Computed values

Mg3Pt3Al2 (space group P63/mcm), Mg-site Pb, 1 in 12 by GGA-PBEsol -> density of states within about 0.4 eV of the Fermi level 0.330 states/eV per atom